First-principles data

Crystal; Symmetry; Case; Theory; Result
Zr6Sn2O; P4/mnc; neutral Sn vacancy, 36-atom cell; r²SCAN+SOC; density of states within about 0.4 eV of the Fermi level 0.754 states/eV per atom
ThIrBi; No. 216; (110) surface, 9.6 Å slab; r²SCAN+SOC; ionization potential 3.54 eV
KNa₂P; No. 59; (100) surface, 9.8 Å slab; LDA; ionization potential 3.28 eV
Y₂C₃N₆; No. 12; Sn_Y defect, 1 out of 6; HSE06; "calculated widest gap near the Fermi level 1.861 eV; calculated gap between filled and empty levels 0.000 eV"